Computed values

c-Si, Cl-Se pair (Cl$_{i}$–Se$_{Si}$), charge 0, spin 1/2, about Cs symmetry, nucleus: Si with 4 Si at 2.35 to 2.37 Å, 5.82 Å from the atom with the most spin, mean of 2 alike
functional: r2SCAN on HSE06 geometries
remark: probably depends on the cell's size; sensitive to the k-mesh
net spin within the atom's Voronoi cell: 0.007 electrons

C [Fd-3m], Ge on C's site next to a vacancy of C, charge -1, spin 1/2, about C2h symmetry, nucleus: C with 3 C at 1.50 to 1.53 Å and 1 Ge at 2.02 Å, with the most spin, mean of 4 alike
functional: r2SCAN on HSE06 geometries
net spin within the atom's Voronoi cell: 0.181 electrons

indium gallium zinc oxide (InGaZnO$_{4}$) [P2/m], Zn-Sn pair (Zn$_{Ga}$–Sn$_{Ga}$), Ga and Zn ordered in rows, charge +1, spin 1/2, about C1 symmetry, nucleus: Sn with 5 O at 1.97 to 2.06 Å, part of the defect, 4.03 Å from the atom with the most spin
functional: r2SCAN on HSE06 geometries
net spin within the atom's Voronoi cell: -0.001 electrons

hexagonal La$_{2}$O$_{3}$, vacancy-F pair (V$_{O}$–F$_{O}$), charge -2, spin 3/2, on the O site with 6 La at a mean 2.73 Å and the O site with 4 La at a mean 2.39 Å, about Cs symmetry, nucleus: La with 6 O at 2.41 to 2.86 Å, 3.69 Å from the atom with the most spin
functional: HSE06
remark: the ground state is unsure
net spin within the atom's Voronoi cell: 0.194 electrons
spin-up minus spin-down p occupation in the atom's PAW sphere: 0.008 electrons
N$_{d}$↑ − N$_{d}$↓ in the atom's PAW sphere: 0.075 electrons
f-orbital spin population in the atom's PAW sphere: 0.011 electrons

monoclinic HfO2 [P21/c], F on O's site next to In on Hf's site, charge -1, spin 1/2, on the O site with 3 Hf at a mean 2.08 Å, about C1 symmetry, nucleus: In with 6 O at 2.16 to 2.41 Å and 1 F at 2.28 Å, part of the defect and with the most spin
functional: r2SCAN on HSE06 geometries
remark: this charge is never the stable one
net spin within the atom's Voronoi cell: 0.377 electrons

4H-SiC [P6$_{3}$mc], F-As pair (F$_{C}$–As$_{Si}$), 4H polytype, charge +1, spin 1/2, on the hexagonal site of Si and the quasi-cubic site of C, about C1 symmetry, nucleus: Si with 4 C at 1.88 to 1.90 Å, 3.11 Å from the atom with the most spin
functional: HSE06
net spin within the atom's Voronoi cell: 0.011 electrons
site-projected net spin of s character (PAW sphere): 0.003 electrons
spin-up minus spin-down p occupation in the atom's PAW sphere: 0.006 electrons

diamond-cubic Ge, substitutional Au impurity (Au$_{Ge}$), at the measured lattice, charge -2, spin 1/2, about Cs symmetry, nucleus: Ge with 3 Ge at 2.41 to 2.46 Å and 1 Au at 2.42 Å, 3.89 Å from the atom with the most spin, mean of 2 alike
functional: r2SCAN on HSE06 geometries
remark: sensitive to the k-mesh
net spin within the atom's Voronoi cell: 0.047 electrons

wurtzite GaN, N-Mn pair (N$_{i}$–Mn$_{Ga}$), charge 0, spin 5/2, about C1 symmetry, nucleus: Ga with 4 N at 1.92 to 1.96 Å, 3.13 Å from the atom with the most spin
functional: HSE06
remark: a state with opposed spins is lower; not HSE06's ground state
net spin within the atom's Voronoi cell: 0.009 electrons
site-projected net spin of s character (PAW sphere): 0.003 electrons
spin-up minus spin-down p occupation in the atom's PAW sphere: 0.003 electrons
N$_{d}$↑ − N$_{d}$↓ in the atom's PAW sphere: 0.002 electrons

alpha-quartz SiO2 [P3221], Ga on Si's site next to Sn on Si's site, charge 0, spin 1/2, about C1 symmetry, nucleus: Si with 4 O at 1.59 to 1.62 Å, 3.34 Å from the atom with the most spin
functional: r2SCAN on HSE06 geometries
net spin within the atom's Voronoi cell: -0.001 electrons

wurtzite AlN [P6$_{3}$mc], N-Hf pair (N$_{i}$–Hf$_{Al}$), charge +1, spin 1/2, about C1 symmetry, nucleus: Hf with 6 N at 2.02 to 2.68 Å, part of the defect, 2.05 Å from the atom with the most spin
functional: r2SCAN on HSE06 geometries
net spin within the atom's Voronoi cell: -0.012 electrons

HfZrO4 [Pc], La on Hf's site next to Ti on Hf's site, polar orthorhombic phase, Hf and Zr in alternate (001) planes, charge 0, spin 1/2, about C1 symmetry, nucleus: Zr with 7 O at 2.03 to 2.24 Å, 3.21 Å from the atom with the most spin
functional: HSE06
remark: a lower, rearranged state exists
net spin within the atom's Voronoi cell: -0.005 electrons
site-projected net spin of s character (PAW sphere): -0.001 electrons
N$_{d}$↑ − N$_{d}$↓ in the atom's PAW sphere: -0.003 electrons

monoclinic ZrO2 [P21/c], Ca on Zr's site next to Ta on Zr's site, charge -2, spin 1/2, about C1 symmetry, nucleus: Zr with 7 O at 2.06 to 2.27 Å, 3.43 Å from the atom with the most spin
functional: PBEsol on HSE06 geometries
net spin within the atom's Voronoi cell: 0.020 electrons

tetragonal rutile SnO$_{2}$, F-Al pair (F$_{O}$–Al$_{Sn}$), charge +1, spin 1/2, about Cs symmetry, nucleus: Sn with 6 O at 2.05 to 2.11 Å, 4.62 Å from the atom with the most spin, mean of 2 alike
functional: r2SCAN on HSE06 geometries
net spin within the atom's Voronoi cell: 0.000 electrons

ZrSiO$_{4}$ [I4$_{1}$/amd], P-P pair (P$_{Si}$–P$_{Si}$), charge +1, spin 1/2, about Cs symmetry, nucleus: P with 4 O at 1.52 to 1.55 Å, part of the defect, 3.7 Å from the atom with the most spin
functional: r2SCAN on HSE06 geometries
remark: this charge is never the stable one
net spin within the atom's Voronoi cell: 0.011 electrons

zinc-blende GaAs [F-43m], Ir on Ga's site, charge +1, spin 1/2, about C3v symmetry, nucleus: Ga with 4 As at 2.45 to 2.46 Å, 8.07 Å from the atom with the most spin, mean of 3 alike
functional: PBEsol on HSE06 geometries
remark: sensitive to the k-mesh
net spin within the atom's Voronoi cell: 0.006 electrons

cubic InP [F$\bar{4}$3m], vacancy-S pair (V$_{P}$–S$_{P}$), charge +1, spin 1/2, about C1 symmetry, nucleus: P with 4 In at 2.54 to 2.58 Å, 6.43 Å from the atom with the most spin
functional: r2SCAN on HSE06 geometries
remark: this charge is never the stable one
net spin within the atom's Voronoi cell: 0.056 electrons

zircon-type HfSiO$_{4}$, Si-Si pair (Si$_{Hf}$–Si$_{Hf}$), charge +1, spin 1/2, about C1 symmetry, nucleus: Si with 4 O at 1.60 to 1.71 Å, part of the defect, 7.07 Å from the atom with the most spin
functional: PBEsol on HSE06 geometries
net spin within the atom's Voronoi cell: 0.000 electrons

zinc-blende GaP, Sn incorporated on the P sublattice (Sn$_{P}$), charge +1, spin 1, about C3v symmetry, nucleus: Ga with 3 P at 2.32 to 2.34 Å and 1 Sn at 2.64 Å, 2.64 Å from the atom with the most spin, mean of 3 alike
functional: HSE06
remark: the ground state is unsure
net spin within the atom's Voronoi cell: 0.150 electrons
site-projected net spin of s character (PAW sphere): 0.002 electrons
spin-up minus spin-down p occupation in the atom's PAW sphere: 0.109 electrons
N$_{d}$↑ − N$_{d}$↓ in the atom's PAW sphere: 0.021 electrons

beta-Si$_{3}$N$_{4}$, Tc incorporated on the Si sublattice (Tc$_{Si}$), charge +1, spin 1, about Cs symmetry, nucleus: Si with 4 N at 1.71 to 1.75 Å, 3.13 Å from the atom with the most spin
functional: HSE06
net spin within the atom's Voronoi cell: 0.008 electrons
site-projected net spin of s character (PAW sphere): 0.002 electrons
spin-up minus spin-down p occupation in the atom's PAW sphere: 0.005 electrons
N$_{d}$↑ − N$_{d}$↓ in the atom's PAW sphere: 0.002 electrons